the gas-phase ligand exchange Sc(Me-amd)Cp2 + Si2H6 → ScHCp2 + CH3NC(CH3)N(CH3)SiH2SiH3, Me-amd: N,N'-dimethylacetamidinate / PBE0-D3(BJ)//ωB97X-D3(BJ) (remark: not checked against measurements) / reaction enthalpy at 298 K: 142.3 kJ/mol
homogeneous gas-phase protolytic reaction between W(OH)3Br2 and H2O producing W(OH)4Br and HBr / CCSD(T)//ωB97X-D3(BJ) (remark: the same calculation in ωB97M-V missed its lab check on transition metals' reaction enthalpies; strong spin-orbit coupling is left out) / reaction enthalpy at 298 K: 15.3 kJ/mol
bimolecular gas-phase exchange MoOCl3 + SiH2Cl2 → MoH(O)Cl2 + SiHCl3 / PW6B95-D3(BJ)//ωB97X-D3(BJ) (remark: not checked against measurements) / reaction enthalpy at 298 K: -2.3 kJ/mol
the gas-phase reaction Mo(N(CH3)2)4 + Si(OH)(NH2)3 → Mo(OSi(NH2)3)(N(CH3)2)3 + HN(CH3)2, second reactant: a molecular model of a silanol on nitride; surface modeled: silicon nitride / PW6B95-D3(BJ)//ωB97X-D3(BJ) (remark: not checked against measurements; the new group bends back onto the metal, which a surface may not allow) / reaction enthalpy at 298 K: -35.3 kJ/mol
the gas-phase protolysis Ti(NH2)F3 + NH3 → Ti(NH2)2F2 + HF / CCSD(T)//ωB97X-D3(BJ) (remark: the same calculation in ωB97M-V missed its lab check on transition metals' reaction enthalpies) / reaction enthalpy at 298 K: 89.3 kJ/mol
gas-phase abstraction Ru(cymene)(tmm) + F → Ru(cyclo[C(C(CH3)2)CHCHC(CH3)CHCH])(tmm) + HF, cymene: p-cymene, tmm: trimethylenemethane / PBE0-D3(BJ)//ωB97X-D3(BJ) (remark: the same calculation in ωB97M-V missed its lab check on transition metals' reaction enthalpies) / reaction enthalpy at 298 K: -202.0 kJ/mol
gas-phase oxidative addition Ir(EtCp) + HBr → IrH(EtCp)Br / CCSD(T)//ωB97X-D3(BJ) (remark: the same calculation in ωB97M-V missed its lab check on transition metals' reaction enthalpies; strong spin-orbit coupling is left out) / reaction enthalpy at 298 K: -385.2 kJ/mol
homogeneous gas-phase protolytic reaction between Rh(CH2CHCH2)3 and HBr producing Rh(CH2CHCH2)2Br and CH3CHCH2 / ωB97M-V//ωB97X-D3(BJ) (remark: this method missed its lab check on transition metals' reaction enthalpies) / reaction enthalpy at 298 K: -64.2 kJ/mol / Gibbs energy of reaction at 100 °C and 1 bar: -84.5 kJ/mol / Gibbs energy of reaction at 200 °C and 1 bar: -89.2 kJ/mol / Gibbs energy of reaction at 300 °C and 1 bar: -93.5 kJ/mol / Gibbs energy of reaction at 400 °C and 1 bar: -97.6 kJ/mol
vapor-phase HBr addition to WO2Cl2 producing WO(OH)BrCl2 / ωB97M-V//ωB97X-D3(BJ) (remark: not checked against measurements) / reaction enthalpy at 298 K: -35.0 kJ/mol / Gibbs energy of reaction at 100 °C and 1 bar: 15.0 kJ/mol / Gibbs energy of reaction at 200 °C and 1 bar: 28.7 kJ/mol / Gibbs energy of reaction at 300 °C and 1 bar: 42.4 kJ/mol / Gibbs energy of reaction at 400 °C and 1 bar: 55.9 kJ/mol
homogeneous gas-phase protolytic reaction between HfH3I and H2 producing HfH4 and HI / r2SCAN-D4//ωB97X-D3(BJ) (remark: the same calculation in ωB97M-V missed its lab check on transition metals' reaction enthalpies) / reaction enthalpy at 298 K: 198.5 kJ/mol
gas-phase insertion SiH(N(CH3)2)3 + GeH2 → CH3N(CH3)Si(GeH3)(N(CH3)2)N(CH3)CH3 / PBE0-D3(BJ)//ωB97X-D3(BJ) / reaction enthalpy at 298 K: -186.0 kJ/mol
gas-phase SiHCl3 activation by PtCl2(CO) through oxidative addition to yield PtH(SiCl3)Cl2(CO) / PW6B95-D3(BJ)//ωB97X-D3(BJ) (remark: the same calculation in ωB97M-V missed its lab check on transition metals' reaction enthalpies; a species has a lower, rearranged form) / reaction enthalpy at 298 K: -107.3 kJ/mol